Calculated properties

[HSE06 on r2SCAN geometries] amorphous InGaZnO4 of low density (5.53 g/cm³), O atom (bonded to 1 In, 1 Ga and 1 Zn; 1.62 Å from the defect) at interstitial H (charge -1; as a hydroxyl; nearest metals Ga at 2.3 Å, Zn at 2.6 Å, In at 2.8 Å, In at 2.8 Å and Zn at 2.9 Å) (remark: such values missed their lab check; a learned potential made the glass; it may ionize in a larger cell; metals trap two of the electrons, and in HSE06 such forms are almost never as stable as charge +1; includes a lasting rearrangement of the glass): oxygen-17 quadrupolar coupling C_Q = -2.15 MHz